{"compound": "ZnEt2 adsorbed on Ru(0001), with a full layer of H in fcc hollows", "system": "coverage 0.63 per nm², intact", "method": "r²SCAN+rVV10", "shortest adsorbate-surface Zn(ads)···Ru(surf) contact (non-bonded) [angstrom]": 3.77}